First-principles data

TS of water-induced Zr–O bond cleavage in Zr(OH)3–OZr(OH)3, a ZrO2 cluster model, in aqueous solution, 6 further explicit waters, in pure water, hydrolysis; at this point: Zr-O breaks by B3LYP-D4/C-PCM -> length of the Zr–O bond to the leaving group 3.191 Å, absolute value of the imaginary frequency 67 cm^-1
the first transition state in the aqueous cleavage of the Zr-O bond of Zr(OH)3-OZr(OH)3 (a cluster model of ZrO2) by HF2⁻, 4 further explicit waters, etchant at 1 mol/L, a path on which the metal first binds the new group; at this point: Zr-F forms by B3LYP-D4/C-PCM -> length of the Zr–O bond to the leaving group 2.180 Å, absolute value of the imaginary frequency 67 cm^-1, r(Zr–F, forming) 2.665 Å, entering group–reaction centre–leaving group angle 78 °
the gas-phase protolysis Zr(CH3O)3Cl + CH3OH → Zr(CH3O)4 + HCl by ωB97X-D3(BJ) -> newly formed Zr–O bond distance in product 1 1.93 Å, first-product Mayer bond order for the newly created Zr–O bond 0.85, Hirshfeld stockholder charge on the first product's zirconium atom 0.87 e, newly formed H–Cl bond distance in product 2 1.28 Å, MBO of the newly formed H–Cl bond in product 2 0.99
TS-4 in the aqueous H3PO4 etching of ZrO2, modelled as Zr-O bond cleavage in the Zr(OH)3-OZr(OH)3 cluster, 1 further explicit water, etchant at 1 mol/L, a path on which the metal first binds the new group; at this point: Zr-O breaks by B3LYP-D4/C-PCM -> length of the Zr–O bond to the leaving group 3.188 Å, absolute value of the imaginary frequency 75 cm^-1